Within DFT (PBE), ordered Sc0.5Ga0.5N (P3m1) ((11-20) in-plane biaxial strain of +1%) (remark: without LO-TO splitting) is found to have a maximum zone-center phonon frequency (no LO-TO splitting) of 594 cm⁻¹.